## M-YTaO4 [C2/c], Re substituting for Ta, 1 in 4
DFT-LDA results
net spin magnetic moment per cell: 2 Bohr magnetons
maximum atom-resolved spin moment: 1.262 Bohr magnetons